Calculated properties

Crystal, Symmetry, Functional, Result
Cu1 La2 Zn16, "R3m, #160", DFT (r2SCAN), "electrons per atom (filled shells, La 5d) 3.3; band centre from the Fermi level (filled shells, La 5d) -2.01 eV; electrons per atom (filled shells, La 4f) 0.2; band centre from the Fermi level (filled shells, La 4f) -1.57 eV; electrons per atom (filled shells, Cu 3d) 9.8; band centre from the Fermi level (filled shells, Cu 3d) -3.01 eV"
Sc3Fe2Sn4, C2/m, DFT (r2SCAN), "electrons per atom (filled shells, Sc 3d) 1.9; band centre from the Fermi level (filled shells, Sc 3d) -1.73 eV; electrons per atom (filled shells, Fe 3d) 6.8; band centre from the Fermi level (filled shells, Fe 3d) -2.48 eV; electrons per atom (filled shells, Sn 5s) 1.5; band centre from the Fermi level (filled shells, Sn 5s) -7.72 eV"
Al1 Hf1 Pt1, "P6̄2m, #189", DFT (r2SCAN), "electrons per atom (filled shells, Hf 5d) 2.9; band centre from the Fermi level (filled shells, Hf 5d) -2.69 eV; electrons per atom (filled shells, Pt 5d) 8.9; band centre from the Fermi level (filled shells, Pt 5d) -4.35 eV; electrons per atom (filled shells, Al 3p) 2.4; band centre from the Fermi level (filled shells, Al 3p) -3.51 eV"
Cd1 Co4 O8, "C2/m, #12", r²SCAN+U, "electrons per atom (filled shells, Cd 4d) 9.9; band centre from the valence band top (filled shells, Cd 4d) -6.93 eV; electrons per atom (filled shells, Co 3d) 7.0; band centre from the valence band top (filled shells, Co 3d) -2.83 eV; electrons per atom (filled shells, O 2p) 4.9; band centre from the valence band top (filled shells, O 2p) -3.26 eV"
K2Mn2(SO4)3, P213, r²SCAN+U, "electrons per atom (filled shells, K 3p) 6.0; band centre from the valence band top (filled shells, K 3p) -12.39 eV; electrons per atom (filled shells, Mn 3d) 5.1; band centre from the valence band top (filled shells, Mn 3d) -1.81 eV; electrons per atom (filled shells, S 3p) 1.2; band centre from the valence band top (filled shells, S 3p) -7.11 eV"
Ba3 Ge2 In2, "Immm, #71", DFT (r2SCAN), "electrons per atom (filled shells, Ba 5p) 6.0; band centre from the Fermi level (filled shells, Ba 5p) -14.04 eV; electrons per atom (filled shells, In 5s) 1.2; band centre from the Fermi level (filled shells, In 5s) -5.70 eV; electrons per atom (filled shells, In 5p) 2.5; band centre from the Fermi level (filled shells, In 5p) -2.42 eV"
K2 O8 P2 Pt1, "P3̄, #147", DFT (r2SCAN), "electrons per atom (filled shells, K 3p) 6.0; band centre from the valence band top (filled shells, K 3p) -11.83 eV; electrons per atom (filled shells, Pt 5d) 7.6; band centre from the valence band top (filled shells, Pt 5d) -3.51 eV; electrons per atom (filled shells, P 3p) 1.1; band centre from the valence band top (filled shells, P 3p) -5.51 eV"
Y2FeB, R3m, r²SCAN+rVV10, "electrons per atom (filled shells, Y 4d) 2.0; band centre from the Fermi level (filled shells, Y 4d) -1.71 eV; electrons per atom (filled shells, Fe 3d) 6.8; band centre from the Fermi level (filled shells, Fe 3d) -2.16 eV; electrons per atom (filled shells, B 2p) 2.7; band centre from the Fermi level (filled shells, B 2p) -2.81 eV"
Cr2 Fe3 Ge2, "R3m, #160", DFT (r2SCAN), "electrons per atom (filled shells, Cr 3d) 5.1; band centre from the Fermi level (filled shells, Cr 3d) -2.52 eV; electrons per atom (filled shells, Fe 3d) 6.8; band centre from the Fermi level (filled shells, Fe 3d) -2.99 eV; electrons per atom (filled shells, Ge 4s) 1.4; band centre from the Fermi level (filled shells, Ge 4s) -9.73 eV"
Fe6 Ga1 V5, "Immm, #71", DFT (r2SCAN), "electrons per atom (filled shells, Ga 4p) 3.0; band centre from the Fermi level (filled shells, Ga 4p) -3.67 eV"
C19H15N3O, P-1, r²SCAN+rVV10, "electrons per atom (filled shells, N 2p) 3.4; band centre from the valence band top (filled shells, N 2p) -4.44 eV"
KNa3TiO4, P-1, DFT (r2SCAN), "electrons per atom (filled shells, K 3p) 6.0; band centre from the valence band top (filled shells, K 3p) -12.34 eV; electrons per atom (filled shells, Ti 3d) 2.2; band centre from the valence band top (filled shells, Ti 3d) -1.75 eV; electrons per atom (filled shells, O 2p) 5.1; band centre from the valence band top (filled shells, O 2p) -1.07 eV"